Simulation summary

| crystal | symmetry | case | theory | remark | result |
|---|---|---|---|---|---|
| YCoGa5 | P4/mmm | - | DFT (PBE) | - | lowest q = 0 optical phonon frequency ν_opt (minus sign if imaginary) 84.09 1/cm |
| trigonal CdHgSSe | #156 | - | DFT (PBEsol) | - | lowest q = 0 optical phonon frequency ν_opt (minus sign if imaginary) 27.06 1/cm |
| 2H-CuGaO2 | P63/mmc | -1% biaxial strain in the (0001) plane | DFT (PBE) | - | lowest q = 0 optical phonon frequency ν_opt (minus sign if imaginary) 52.08 1/cm; ⟨ε∞⟩ 5.841; direction-averaged n(0) 2.417 |
| Ga-I | - | (001) biaxial strain, ε = -3.6% | SevenNet-0 (machine-learned potential) | doubtful: it relaxed to a cell whose proportions differ from the given one's by over 8% | lowest q = 0 optical phonon frequency ν_opt (minus sign if imaginary) 59.00 1/cm |
| Ag5CdAl2 | Pmm2 | - | PET-OMAD-S (machine-learned potential) | - | lowest q = 0 optical phonon frequency ν_opt (minus sign if imaginary) 57.87 1/cm |
| rhombohedral ZnGeCl6 | #148 | - | DFT (PBE) | - | lowest q = 0 optical phonon frequency ν_opt (minus sign if imaginary) 29.34 1/cm; ⟨ε∞⟩ 4.737; direction-averaged n(0) 2.176 |
| rhombohedral GaAlAsSb | #160 | (10-10) biaxial strain, ε = -1% | PET-MAD-S 1.6 (machine-learned potential) | - | lowest q = 0 optical phonon frequency ν_opt (minus sign if imaginary) 57.57 1/cm |
| monoclinic ordered NiGe0.125Si0.875 | #6 | - | SevenNet-0 (machine-learned potential) | - | lowest q = 0 optical phonon frequency ν_opt (minus sign if imaginary) 72.77 1/cm |